Simulation summary

With hybrid DFT (HSE06), we obtain for a fluorine atom occupying a selenium lattice site in ordered Mg<sub>0.125</sub>Zn<sub>0.875</sub>Se [No. 216] (ordered alloy, 16e Wyckoff site, mixed Zn3Mg1 coordination shell, average bond length 2.47 Å) a F–Mg nearest-neighbour bond length for charge +1 of 1.89 Å, a displacement of F from the lattice site in charge state +1 of 0.64 Å, a F–Mg nearest-neighbour bond length for charge -1 of 1.86 Å and a displacement of F from the lattice site in charge state -1 of 1.32 Å.